Computed values

## OH-terminated amorphous TiO$_{2}$ (4.1 OH nm⁻²), reaction OH* + AcOH → OAc* + H2O (AcOH = acetic acid), 1.46 nm² supercell
optB88-vdW//r²SCAN+rVV10 results
remark: not checked against measurements; one patch of a glass that a learned potential made
adsorbed-product state energy with respect to the isolated reactants: -1.16 eV
overall reaction energy, separated reactants to separated products: -0.70 eV
by-product desorption energy: 0.46 eV

## the reaction Ir(CH2CHCHCH2)* → Ir(CH2CHCCH2)* + H* on Ir(211)
optB88-vdW//rev-vdW-DF2 results
remark: this method puts whole depositions too far uphill
ΔE$_{rxn}$ (species adsorbed separately): 0.20 eV

## amorphous Si$_{3}$N$_{4}$ film surface with NH$_{2}$ and NH site densities of 4.3 and 4.3 nm⁻², respectively, reaction [C2H3O2]* + WF6 → F* + [C2H3O2]WF5 at a full inhibitor layer of acetic acid (bound by AcOH + NH2* → C2H3O2* + NH3; 4.3 per nm²), 1.16 nm² supercell
rev-vdW-DF2//r²SCAN+rVV10 results
remark: not checked against measurements; a higher saddle may lie on the way; from a constrained structure, not a true saddle; its edge-sharing tetrahedra may be unusually reactive; one patch of a glass that a learned potential made; the slab has a lower form
E$_{TS}$ − E(separated reactants): 0.99 eV
surface reaction barrier starting from the adsorbed state: 1.36 eV

## CH2CNH adsorbed on Cu(111)
rev-vdW-DF2 results
remark: this method missed its lab check
adsorption energy ΔE$_{ads}$ (exothermic negative): -0.78 eV
formation energy E$_{f}$ with respect to gaseous CH$_{4}$, NH$_{3}$ and H$_{2}$: 3.52 eV

## amorphous InGaZnO$_{4}$ (a-InGaZnO$_{4}$), Ga atom (bonded to 4 O; 3.29 Å from the defect) at an O vacancy (charge 0; the missing O was bonded to 2 In, 1 Ga and 1 Zn; nearest metals In at 1.8 Å, Zn at 1.9 Å, Ga at 2.2 Å, In at 2.7 Å and Zn at 3.2 Å)
LAK on r²SCAN geometries results
remark: such values missed their lab check; a learned potential made the glass
C_Q(⁷¹Ga): 20.9 MHz

## bare (0001) surface of α-Al$_{2}$O$_{3}$, reaction HfCl3* → HfCl2* + Cl* (further dissociation; following HfCl4 → HfCl3* + Cl*; the grafted Hf is bonded to three O of the surface), 1.37 nm² surface cell
transition-state theory on HSE06-D3(BJ)//r²SCAN+rVV10 results
remark: not checked against measurements; a lower path may exist
log k (base 10, s⁻¹) relative to the beginning of the reaction pathway, T = 100 °C: -22.9
log k (base 10, s⁻¹) relative to the beginning of the reaction pathway, T = 200 °C: -15.3
log k (base 10, s⁻¹) relative to the beginning of the reaction pathway, T = 300 °C: -10.4
log k (base 10, s⁻¹) relative to the beginning of the reaction pathway, T = 400 °C: -7.0

## Pca2₁ HfO$_{2}$ with 3.12% Ba on cation sites, compensated by vacancies on 1.56% of O sites, ε = -2% (biaxial), (111) film, Hf$_{31}$BaO$_{63}$ SQS supercell, uniform P reversal, spacer and polar layers trading places
r²SCAN+rVV10 results
remark: this method missed its lab check; real films switch at far lower fields
intrinsic switching field from the maximum slope of the energy path, forward: 14.0 MV/cm
intrinsic coercive field from the maximum slope of the switching path, backward: 8.4 MV/cm

## gas-phase dissociation RhCp(NMe3)⁺ → RhCp + NMe3⁺
ωB97M-V//ωB97X-D3(BJ) results
remark: not checked against measurements
E$_{diss}$ at 0 K: 3.33 eV

## C4* (star) → CCC* + C* on TaSi$_{2}$(10-12) (Si-terminated), star-C4: three bare carbon atoms around a fourth
harmonic transition-state theory on r²SCAN+rVV10//rev-vdW-DF2 results
remark: the same calculation in rev-vdW-DF2 missed its lab check on barriers; the surface itself rearranges
200 °C forward rate constant, log10(k/s⁻¹): 3.4
300 °C forward rate constant, log10(k/s⁻¹): 5.1
400 °C forward rate constant, log10(k/s⁻¹): 6.4

## amorphous In-Ga-Zn-O (In:Ga:Zn = 1:1:4), O atom (bonded to 1 In, 1 Ga and 1 Zn; to 1 In, 1 Ga and 2 Zn without the defect; 1.99 Å from the defect) at interstitial H (charge -1; as a hydroxyl; nearest metals Zn at 2.5 Å, In at 2.5 Å, Zn at 2.6 Å, Zn at 2.6 Å and In at 2.7 Å)
r²SCAN results
remark: not checked against measurements; a learned potential made the glass; it may ionize in a larger cell; metals trap two of the electrons, and in HSE06 such forms are almost never as stable as charge +1; includes a lasting rearrangement of the glass; without the cell's charged background, about 0.2 eV higher per unit of positive charge; with the core hole its sign may differ
initial-state O 1s core-level binding energy shift relative to the O average in the defect-free film: 0.21 eV
O 1s binding energy shift in the initial-state approximation, relative to the same atom without the defect: 0.24 eV

## monoclinic zirconia, $\mathrm{Ru_{Zr}}$ defect, μ$_{tot}$(q = 0) = 2 μB, μ$_{tot}$(q = -1) = 1 μB
DD-r²SCAN results
(0/-1) thermodynamic transition level above the valence band edge: 3.14 eV
(0/-1) thermodynamic transition level below the conduction band edge: 2.87 eV

## clean Si$_{0.5}$Ge$_{0.5}$(001)-(2×1) surface of a layer commensurate with the silicon lattice (−2.0% in-plane strain), reaction SiH4(g) → SiH3* + H* (dissociative adsorption) at the two atoms of one dimer (bare Ge and bare Ge), 2.36 nm² surface cell
RPBE//r²SCAN+rVV10 results
remark: r2SCAN+rVV10 missed its lab check on barriers; one random arrangement of the alloy
barrier height referenced to the adsorbed state: 0.75 eV
saddle-point energy relative to the separated reactants: 0.83 eV
reverse barrier: 1.64 eV
overall energy barrier (largest rise from any state to a later one): 0.83 eV

## CuAu-I ordered InGaAs2 (P-4m2), Zn migration by the interstitial mechanism, an ordered alloy, path: the lowest for long-range travel within one plane, charge +2
r²SCAN results
remark: a rival form or path lies close; not checked against measurements
migration volume (positive if pressure raises the barrier): -4.0 Å^3
dE_m/dε for in-plane biaxial strain, (001) plane (ε > 0 in tension): 18 meV/%
(∂E$_{m}$/∂ε)_min over orientations, uniaxial stress along [100] in the tetragonal setting, tension positive: 5 meV/%
max. dE_m/dε over orientations (uniaxial stress ∥ [100], tetragonal cell, tensile ε > 0): 13 meV/%

## HfO$_{2}$ (polar orthorhombic, Pca2_1) co-doped with Gd on 12.5% and Si on 6.25% of cation sites, with charge-compensating vacancies on 3.12% of the O sublattice, fully relaxed, one Hf$_{26}$Gd$_{4}$Si$_{2}$O$_{62}$ special quasirandom structure (SQS), single-domain, x_1 along the long axis and x_3 along P, with P referenced to fluorite
r²SCAN+rVV10 results
remark: not checked against measurements; the polar phase is strongly distorted; functionals disagree widely
piezoelectric charge coefficient (d33): -16.7 pm/V
clamped-film piezoelectric coefficient d33,f along c: -18.56 pm/V

## clean Si(001)-2×1, reaction In(CH3)3(g) → In(CH3)2* + CH3* (dissociative adsorption; the two halves go to the two atoms of one dimer) at whichever two nearby dimer atoms give the lowest path (bare Si and bare Si), 2.36 nm² cell
r²SCAN+rVV10 results
vibrational zero-point contribution to the adsorption energy ΔE$_{ads}$ in the pre-reaction complex: 0.02 eV
zero-point correction to the reaction energy (from the separated reactants to the product): 0.09 eV

## MoH(CO)* → Mo(CO)* + H* on Mo(110)
RPBE//rev-vdW-DF2 results
activation energy from the adsorbed reactant: 0.43 eV

## hydroxyl-covered β-Ga$_{2}$O$_{3}$(010) surface bearing 5.8 terminal and 5.8 bridging OH groups nm⁻², reaction O-H* + ZnCl2 → O-ZnCl* + HCl (first ligand exchange), 1.37 nm² surface cell
transition-state theory on r²SCAN+rVV10 results
remark: this method missed its lab check on barriers; a higher saddle may lie on the way; a lower path may exist; the saddle covers only a later part of the step
log k (base 10, s⁻¹) relative to the beginning of the reaction pathway, T = 100 °C: -0.4
log k (base 10, s⁻¹) relative to the beginning of the reaction pathway, T = 200 °C: 2.4
log k (base 10, s⁻¹) relative to the beginning of the reaction pathway, T = 300 °C: 4.3
log k (base 10, s⁻¹) relative to the beginning of the reaction pathway, T = 400 °C: 5.6

## the gas-phase reaction WCl6 → WCl5 + Cl
ωB97M-V//PBE0-D3(BJ) results
remark: spin-orbit coupling is treated only roughly
heat of reaction, ΔH, at 298 K: 183.0 kJ mol⁻¹

## gas-phase dissociative electron attachment e⁻ + Fe(C4H6)(CO)3 → Fe(CO)3⁻ + 1,3-C4H6, ligand: butadiene
B2GP-PLYP-D3(BJ)//ωB97X-D3(BJ) results
remark: not checked against measurements; the double hybrid and the other functionals disagree; a ground state's spin is unsure; spin-contaminated
thermochemical threshold E$_{th}$(0 K): 2.10 eV

## an N dangling bond (backed by two Si) near the interface of Si2N2O on Si(001), 3.2 Å into the amorphous Si2N2O from interface 2
HSE06 results
remark: one site in one model; shallow levels aren't counted
charge state stable for all Fermi levels in the Si band gap: -1 e

## lithium substituting for zinc at the 180-degree domain wall on (21-30) in wurtzite ZnO, IDB* structure, kink-kink separation 2.5 cells, kink-mediated wall motion using the existing kinks, defect charge state q = -1, areal density 1/(89 Å²) on the wall
r²SCAN+rVV10 results
remark: not checked against measurements; uncorrected for its images' field, which can attract the wall
defect-to-DW binding energy (positive means attraction): 0.057 eV
defect energy offset between the two domains, magnitude: 0.000 eV

## nickel monoaluminide (#221), unsupported 0.41-nm-thick nanosheet with (111) faces, made, conduction along [1-21] at 300 K, 5 layers of atoms, each face ending in aluminum
r²SCAN results
remark: not checked against measurements
ballistic-limit G/W: 4.64 G₀/nm
ballistic conductance normalised to cross-sectional area: 0.871 ×10¹⁵ S/m²
ratio of ballistic conductance per cross-sectional area to that of the bulk: 0.832
conductivity ratio σ/σ$_{bulk}$ assuming equal, constant relaxation times: 0.879

## amorphous SiO$_{2}$ surface with 4.1 OH groups per nm², band of the torsion of OH bonded to Si (one mode per cell) at the reacting site before the step O-H* + SiMe3(NMe2) → O-SiMe2(NMe2)* + CH4, cell area 1.5 nm²
PBEsol results
remark: such values missed their lab check in r2SCAN+rVV10; one small patch, and a learned potential made the glass; less sure, as it couples to atoms that were held
harmonic frequency: 566 cm-1

## TaP (I41md)
RPBE//rev-vdW-DF2 results
remark: not checked against measurements
free energy of formation from the elements (solid Ta + black phosphorus) at 200 °C, harmonic approximation: -0.897 eV atom⁻¹
free energy of formation from the elements (solid Ta + black phosphorus) at 300 °C, harmonic approximation: -0.888 eV atom⁻¹
free energy of formation from the elements (solid Ta + black phosphorus) at 400 °C, harmonic approximation: -0.880 eV atom⁻¹

## perovskite SrTiO3 with 1 La for Sr and 1 Al for Ti in 4 formula units, lowest arrangement found, (001) film clamped to the lattice of SrMoO3, space group P1
r²SCAN+rVV10 results
remark: not checked against measurements; for one orientation of the dopants
effective coordination number of La: 10.6
maximum displacement of lanthanum atoms from their ideal sites: 0.13 Å
average bond length d$_{av}$ of Ti: 1.954 Å
minimum first-shell bond length R$_{min}$ of Ti: 1.887 Å
effective coordination number of Ti: 5.8
maximum displacement of titanium atoms from their ideal sites: 0.11 Å

## the gas-phase dissociative electron attachment e⁻ + InH2(NiPr2) → InH(NiPr2)⁻ + H
B2GP-PLYP-D3(BJ)//ωB97X-D3(BJ) results
remark: not checked against measurements
thermochemical threshold E$_{th}$(0 K): 1.29 eV

## amorphous Al2O3 on β-Ga2O3(-201), O atom (bonded to 3 Al at 1.74 to 1.90 Å; 2.6 Å from the defect's centre; 4.7 Å into the amorphous Al2O3 from the interface) at an O vacancy (charge +2; 5.4 Å into the amorphous Al2O3 from the interface) in a stack
r²SCAN ΔSCF on HSE06 geometries results
remark: atoms' shifts narrowly missed their lab check; one small model of the interface; the glass has partly ordered; includes a wider rearrangement of the stack; atoms move off their sites
defect-induced shift in the O 1s binding energy of the same atom: 0.68 eV

## gas-phase reaction cyclo[CH2CH2CH2CH2CHCH] → cyclo[CH2CH2CHCH2CHCH] + H
a collision-limit estimate on ωB97M-V//PBE0-D3(BJ) with Lindemann falloff results
remark: not checked against measurements
upper-limit log10 k (k in s⁻¹) at 300 °C with 100 Pa of N$_{2}$ as bath gas: -19.8

## Y-Mg-Ag compound YMgAg (#189), r2SCAN-relaxed structure
r²SCAN results
Fermi velocity averaged over the Fermi surface: 4.48 ×10⁵ m/s

## monoclinic (P21/c) Hf$_{0.5}$Zr$_{0.5}$O$_{2}$ with Y on 6.25% and Ti on 3.12% of cation sites and compensating vacancies on 1.56% of O sites, zero pressure, one Zr$_{15}$Hf$_{14}$Y$_{2}$TiO$_{63}$ SQS
r²SCAN+rVV10 results
tr(ε^S)/3 (static, relative): 18.6
minimum principal value of the static relative permittivity tensor at fixed strain: 15.8
intermediate principal component of the static permittivity tensor (clamped): 19.1
highest principal static relative permittivity at constant strain: 20.7

## the reactant complex of the gas-phase reaction HF + Si(NH2)(OSiH3)3 → NH3 + SiF(OSiH3)3, singlet; second reactant: a molecular model of an amino group on oxide; surface modeled: silicon oxynitride
ωB97X-D3(BJ) results
S − ΣS(free reactants) at 298 K, 1 bar: -148.2 J/(mol K)
q$_{Hirshfeld}$ (first reactant fragment): -0.08 e

## a free-standing (011) film of 5 cation layers cut from monoclinic (P21/c) Hf0.5Zr0.5O2, Hf and Zr in alternate planes, bare
r²SCAN+rVV10 results
remark: not checked against measurements
tensile (+) or compressive (−) surface stress along the cell's 5.11 Å axis: -0.32 N/m
in-plane surface stress normal to the 5.11 Å lattice vector (positive = tensile): 3.72 N/m
unsigned shear surface stress along the cell's 5.11 Å side: 0.02 N/m